Q: What does r2SCAN+rVV10 give for an unsupported (111) nanosheet comprising 3 cationic layers of orthorhombic Pca21-ZrO₂ (polar axis along c, 1×2 supercell, 1 O²⁻ transferred from the negative to the positive surface per 92 Å²) (remark: not checked against measurements; the k-mesh can miss a band edge)?
A: The E_ea relative to the bulk conduction-band edge (positively polarised face) is 2.84 eV and the EA (bulk band edge, negative polar face) is 2.72 eV.

Task: estimate the one-shot HSE06 on r2SCAN+rVV10 orbitals and geometries result for a free-standing (101) film of 8 cation layers cut from polar orthorhombic (Pca21) HfO2 (polar axis c, with 4 H2O taken up on each face per 36 Å² cell) (remark: not checked against measurements; it may have no barrier to the lower form; some molecules are loosely bound and turn easily; sensitive to the arrangement of H; only metastable; the k-mesh can miss a band edge).
Answer: E_ea relative to the bulk conduction-band edge (positively polarised face) 0.07 eV and EA (bulk band edge, negative polar face) 2.32 eV

Task: estimate the one-shot HSE06 on r2SCAN+rVV10 orbitals and geometries result for an unsupported 6-cation-layer Hf₀.₅Zr₀.₅O₂ (001) slab cleaved from the monoclinic P21/c phase (Hf and Zr on alternate atomic planes, top and bottom surfaces each with 1 O exchanged for 1 NH per 27 Å² cell) (remark: not checked against measurements; sensitive to the arrangement of H; the k-mesh can miss a band edge).
Answer: depth of the bulk conduction band minimum below the higher of the two surface vacuum levels 1.97 eV and electron affinity from the bulk CBM at the surface with the lower vacuum level 1.85 eV